First-principles data

- C_i near SiO2/4H-SiC on the polar (0001) and (0001̄) faces (model 3), 5.4 Å into the 4H-SiC from interface 2, the C face, (000-1), of 4H-SiC against SiO2, bonded to 1 C + 2 Si at charge +2, bonded to 4 Si at charge -2: HSE06 hybrid DFT (remark: one site in one model) total spin magnetisation in charge state -1 1 Bohr magnetons, nearest-neighbour distance of the C atom (C–C), q = -1 1.406 Å, atomic charge of C in the intrinsic atomic orbital basis, charge state -1 -0.68 e, Hirshfeld spin population of the most spin-polarized atom, C, charge state -1 0.41 Bohr magnetons
- β-Si3N4 (P6_3/m, no. 176), interstitial Rh atom (Rh_i), charge -2, spin 1/2, about C3h symmetry, nucleus: Si with 4 N at 1.77 to 1.85 Å and 1 Rh at 2.47 Å, 2.47 Å from the atom with the most spin, mean of 3 alike: PBEsol on HSE06 geometries (remark: this charge is never the stable one) spin density integrated over the atom's Voronoi cell 0.046 electrons